Calculated properties

Task: estimate the HSE06 at r2SCAN's lattice result for Si on As's site next to Sn on Ga's site in zinc-blende GaAs [F-43m] (charge 0, C3v symmetry, local vibrational mode: the highest of 2, 2-fold degenerate).
Answer: harmonic wavenumber (64-site cell, one k-point) 403 cm-1

Task: estimate the rev-vdW-DF2 result for the band of the bend of OH bonded to Hf and Si (the lower in wavenumber of 2 such; one mode per cell) at the reacting site after the step Ta-O-H* + HfCl4 → Ta-O-HfCl3* + HCl (earlier: TaCl5 binds at O-H and loses Cl as HCl, then H2O replaces the grafted group's Cl with OH, releasing HCl (four times)) on α-cristobalite SiO2(101) with 4.9 single silanols per nm² (1.6 nm² cell) (remark: such values missed their lab check in r2SCAN+rVV10; the product may have lower forms; less sure, as it couples to atoms that were held).
Answer: harmonic wavenumber 538 cm-1

Q: What does PBEsol at r2SCAN's lattice give for indium-site beryllium in c-In2O3 (charge -1, C1 symmetry, local vibrational mode: the 2nd highest of 3 found about its light atoms) (remark: its lab check passed, but had no case like this)?
A: The harmonic wavenumber is 720 cm-1.

Q: What does r2SCAN+rVV10 give for the band of the Ru-C stretch of CH3 bonded to Al and Ru (mixed with the Al-C stretch of CH3 bonded to Al and Ru; one mode per cell) at the reacting site after the step AlMe3 → AlMe2* + Me* on pristine Ru(0001) (1.0 nm² cell) (remark: such values missed their lab check in r2SCAN+rVV10; the product may have lower forms)?
A: The harmonic wavenumber is 407 cm-1.